Simulation summary

SiO$_2$ (amorphous, Si:OH = 6:1, model formula Si$_{36}$O$_{75}$H$_6$), reaction Si-OH + H2O → Si-OH + H2O of one molecule with one Si-OH bond, at one 1.61 Å bond picked as typical, with the attacked Si bonded to 4 O, and the leaving O to 1 H and 1 Si at an angle of 127° to the bond, in the product by r²SCAN+rVV10 (remark: the glass is a bond-switching model) -> net atomic charge on the attacked Si (Bader) 3.26 e, net atomic charge of the molecule's O from Bader analysis -1.48 e
organosilicate glass (SiCOH) with CH3/Si = 1 (Si$_{22}$C$_{22}$O$_{33}$H$_{66}$ model), reaction Si-CH3 + H2 → Si-H + CH4 of one molecule with one Si-CH3 bond, at one 1.85 Å bond picked for a low transition state, with the attacked Si bonded to 2 O and 2 C, and the leaving C to 3 H and 1 Si at angles of 111°, 111° and 113° to the bond, with the molecule beside it, before it reacts by r²SCAN+rVV10 (remark: the glass is a bond-switching model) -> net atomic charge on the attacked Si (Bader) 3.04 e, QTAIM charge of the leaving C atom -0.76 e, Bader charge of the molecule-derived attacking H 0.00 e, Bader effective charge of the H atom that undergoes transfer 0.00 e
a-SiCN:H (39 at.% H, Si$_{36}$N$_{22}$C$_{28}$H$_{54}$), reaction Si-N + H2S → Si-SH + H-N of one molecule with one Si-N bond, at one 1.79 Å bond picked for a low product, with the attacked Si bonded to 4 N, and the leaving N to 3 Si at angles of 112° and 127° to the bond, before the molecule comes by r²SCAN+rVV10 (remark: the glass is a bond-switching model) -> net atomic charge on the attacked Si (Bader) 3.08 e, QTAIM charge of the leaving N atom -2.32 e
H-free amorphous silicon oxycarbide with 9 at.% C (Si$_{42}$C$_{10}$O$_{64}$ model), reaction Si-O + HCl → Si-Cl + H-O of one molecule with one Si-O bond, at one 1.67 Å bond picked as typical, with the attacked Si bonded to 3 O and 1 C, and the leaving O to 2 Si at an angle of 131° to the bond, before the molecule comes by r²SCAN+rVV10 (remark: the glass is a bond-switching model) -> net atomic charge on the attacked Si (Bader) 3.09 e, QTAIM charge of the leaving O atom -1.62 e